We ran LDA on Ge substituting for Al (site 1 of 2) in YInAl4N6 in Cm (1 in 12) and found that its computed largest energy gap near the Fermi level is 2.323 eV and its computed HOMO-LUMO gap is 0.000 eV.